compound, symmetry, case, functional, remark, result
Ir₃Si₅Y₂, Ibam, "r2SCAN structure, axes c < a < b", PBEsol + Boltzmann transport with a constant mean free path, the same calculation in r2SCAN missed its lab check, "295 K Hall concentration (unsigned, from the mean Hall coefficient) 3.39 ×10²² cm⁻³; Hall-effect mobility at 295 K per nm of carrier mean free path 0.637 cm²/(V s)"
CGeTi₂ MAX phase, -, r2SCAN structure, PBEsol + Boltzmann transport with a constant mean free path, the same calculation in r2SCAN missed its lab check, "295 K Hall concentration (unsigned, from the mean Hall coefficient) 3.52 ×10²² cm⁻³; Hall-effect mobility at 295 K per nm of carrier mean free path 1.39 cm²/(V s)"
thallium monotelluride, I4/mcm, r2SCAN structure, HSE06 + Boltzmann transport with a constant mean free path, "the same calculation in r2SCAN missed its lab check; without dispersion, so weakly bound layers or chains may lie too far apart; so anisotropic that a polycrystal's value can lie far from the mean", "295 K Hall concentration (unsigned, from the mean Hall coefficient) 0.288 ×10²² cm⁻³; Hall-effect mobility at 295 K per nm of carrier mean free path 3.85 cm²/(V s)"
MgRu₂Sc₃, P4/mmm, r2SCAN structure, r2SCAN + SOC + Boltzmann transport with a constant mean free path, the same calculation in r2SCAN missed its lab check, "295 K Hall concentration (unsigned, from the mean Hall coefficient) 2.10 ×10²² cm⁻³; Hall-effect mobility at 295 K per nm of carrier mean free path 2.39 cm²/(V s)"
AsCd₄Cu₇, Pnnm, "r2SCAN structure, axes c < a < b", r2SCAN + SOC + Boltzmann transport with a constant mean free path, the same calculation in r2SCAN missed its lab check, "295 K Hall concentration (unsigned, from the mean Hall coefficient) 13.0 ×10²² cm⁻³; Hall-effect mobility at 295 K per nm of carrier mean free path 0.277 cm²/(V s)"
dihafnium sulfide, P6₃/mmc, r2SCAN structure, LAK + Boltzmann transport with a constant mean free path, the same calculation in r2SCAN missed its lab check, "295 K Hall concentration (unsigned, from the mean Hall coefficient) 0.614 ×10²² cm⁻³; Hall-effect mobility at 295 K per nm of carrier mean free path 4.03 cm²/(V s)"
Cu₂KSe₂, I4/mmm, r2SCAN structure, LAK + Boltzmann transport with a constant mean free path, the same calculation in r2SCAN missed its lab check; so anisotropic that a polycrystal's value can lie far from the mean, "295 K Hall concentration (unsigned, from the mean Hall coefficient) 1.34 ×10²² cm⁻³; Hall-effect mobility at 295 K per nm of carrier mean free path 1.93 cm²/(V s)"
Ga₂LaRh₃, P6/mmm, r2SCAN structure, r2SCAN + Boltzmann transport with a constant mean free path, this method missed its lab check; may not be converged; so anisotropic that a polycrystal's value can lie far from the mean, "295 K Hall concentration (unsigned, from the mean Hall coefficient) 2.13 ×10²² cm⁻³; Hall-effect mobility at 295 K per nm of carrier mean free path 2.56 cm²/(V s)"
B2 TiRu, Pm-3m, r2SCAN structure, r2SCAN + SOC + Boltzmann transport with a constant mean free path, the same calculation in r2SCAN missed its lab check, "295 K Hall concentration (unsigned, from the mean Hall coefficient) 2.87 ×10²² cm⁻³; Hall-effect mobility at 295 K per nm of carrier mean free path 1.31 cm²/(V s)"
GaLiMg₂, Fm-3m, r2SCAN structure, r2SCAN + SOC + Boltzmann transport with a constant mean free path, the same calculation in r2SCAN missed its lab check, "295 K Hall concentration (unsigned, from the mean Hall coefficient) 5.77 ×10²² cm⁻³; Hall-effect mobility at 295 K per nm of carrier mean free path 0.447 cm²/(V s)"
Lu2Cu2In, P4/mbm, r2SCAN structure, PBEsol + Boltzmann transport with a constant mean free path, the same calculation in r2SCAN missed its lab check; so anisotropic that a polycrystal's value can lie far from the mean, "295 K Hall concentration (unsigned, from the mean Hall coefficient) 5.19 ×10²² cm⁻³; Hall-effect mobility at 295 K per nm of carrier mean free path 0.981 cm²/(V s)"
PdScSi, Pnma, "r2SCAN structure, axes b < a < c", r2SCAN + Boltzmann transport with a constant mean free path, this method missed its lab check; so anisotropic that a polycrystal's value can lie far from the mean, "295 K Hall concentration (unsigned, from the mean Hall coefficient) 2.69 ×10²² cm⁻³; Hall-effect mobility at 295 K per nm of carrier mean free path 1.27 cm²/(V s)"
pyrite-type rhodium diselenide, Pa-3, r2SCAN structure, r2SCAN + Boltzmann transport with a constant mean free path, this method missed its lab check, "295 K Hall concentration (unsigned, from the mean Hall coefficient) 2.76 ×10²² cm⁻³; Hall-effect mobility at 295 K per nm of carrier mean free path 1.87 cm²/(V s)"
A15 Nb₃Os, -, r2SCAN structure, r2SCAN + SOC + Boltzmann transport with a constant mean free path, the same calculation in r2SCAN missed its lab check, "295 K Hall concentration (unsigned, from the mean Hall coefficient) 10.3 ×10²² cm⁻³; Hall-effect mobility at 295 K per nm of carrier mean free path 0.545 cm²/(V s)"
AlGeY, Cmcm, "r2SCAN structure, axes a < c < b", r2SCAN + SOC + Boltzmann transport with a constant mean free path, the same calculation in r2SCAN missed its lab check; so anisotropic that a polycrystal's value can lie far from the mean, "295 K Hall concentration (unsigned, from the mean Hall coefficient) 1.58 ×10²² cm⁻³; Hall-effect mobility at 295 K per nm of carrier mean free path 1.88 cm²/(V s)"
PdSnY, Pnma, "r2SCAN structure, axes b < a < c", LAK + Boltzmann transport with a constant mean free path, the same calculation in r2SCAN missed its lab check, "295 K Hall concentration (unsigned, from the mean Hall coefficient) 2.20 ×10²² cm⁻³; Hall-effect mobility at 295 K per nm of carrier mean free path 1.51 cm²/(V s)"
Na2Au, I4/mcm, r2SCAN structure, PBEsol + Boltzmann transport with a constant mean free path, the same calculation in r2SCAN missed its lab check; so anisotropic that a polycrystal's value can lie far from the mean, "295 K Hall concentration (unsigned, from the mean Hall coefficient) 4.37 ×10²² cm⁻³; Hall-effect mobility at 295 K per nm of carrier mean free path 0.921 cm²/(V s)"
SnYZn, P6₃/mmc, r2SCAN structure, r2SCAN + Boltzmann transport with a constant mean free path, this method missed its lab check, "295 K Hall concentration (unsigned, from the mean Hall coefficient) 0.421 ×10²² cm⁻³; Hall-effect mobility at 295 K per nm of carrier mean free path 2.67 cm²/(V s)"
AuGeNa, Imm2, "r2SCAN structure, axes a < b < c", r2SCAN + Boltzmann transport with a constant mean free path, this method missed its lab check; so anisotropic that a polycrystal's value can lie far from the mean, "295 K Hall concentration (unsigned, from the mean Hall coefficient) 2.20 ×10²² cm⁻³; Hall-effect mobility at 295 K per nm of carrier mean free path 1.49 cm²/(V s)"
AlC₂Ta₃ MAX phase, -, r2SCAN structure, r2SCAN + SOC + Boltzmann transport with a constant mean free path, the same calculation in r2SCAN missed its lab check, "295 K Hall concentration (unsigned, from the mean Hall coefficient) 0.222 ×10²² cm⁻³; Hall-effect mobility at 295 K per nm of carrier mean free path 2.40 cm²/(V s)"
Chevrel-phase lanthanum molybdenum sulfide, -, r2SCAN structure, r2SCAN + Boltzmann transport with a constant mean free path, this method missed its lab check; so anisotropic that a polycrystal's value can lie far from the mean, "295 K Hall concentration (unsigned, from the mean Hall coefficient) 0.407 ×10²² cm⁻³; Hall-effect mobility at 295 K per nm of carrier mean free path 3.12 cm²/(V s)"
CaNi₄Sn₂, I4/mcm, r2SCAN structure, LAK + Boltzmann transport with a constant mean free path, the same calculation in r2SCAN missed its lab check; so anisotropic that a polycrystal's value can lie far from the mean, "295 K Hall concentration (unsigned, from the mean Hall coefficient) 2.14 ×10²² cm⁻³; Hall-effect mobility at 295 K per nm of carrier mean free path 1.77 cm²/(V s)"
Al₃C₅Zr₃, P6₃/mmc, r2SCAN structure, LAK + Boltzmann transport with a constant mean free path, "the same calculation in r2SCAN missed its lab check; so anisotropic that a polycrystal's value can lie far from the mean; numerically unsure, as it hardly conducts in one direction", "295 K Hall concentration (unsigned, from the mean Hall coefficient) 1.16 ×10²² cm⁻³"
Hf₂Zn, I4/mmm, r2SCAN structure, HSE06 + Boltzmann transport with a constant mean free path, the same calculation in r2SCAN missed its lab check, "295 K Hall concentration (unsigned, from the mean Hall coefficient) 2.81 ×10²² cm⁻³; Hall-effect mobility at 295 K per nm of carrier mean free path 1.69 cm²/(V s)"